DFT results

compound  system  functional  remark  result
atomic O adsorbed on Ru(0001) precovered with 9.8 O per nm²  1.02 nm² cell  RPBE//rev-vdW-DF2  the same calculation in rev-vdW-DF2 missed its lab check on clean surfaces  formation energy with H₂O(g) and H₂(g) as reference states 0.73 eV; weakening of adsorption relative to the clean surface (positive if weaker) 0.91 eV
MoCpN adsorbed on Mo(110)  -  r2SCAN+rVV10//rev-vdW-DF2  the same calculation in rev-vdW-DF2 missed its lab check  formation energy (reference phases: Mo(s), CH₄(g), NH₃(g), H₂(g)) 3.93 eV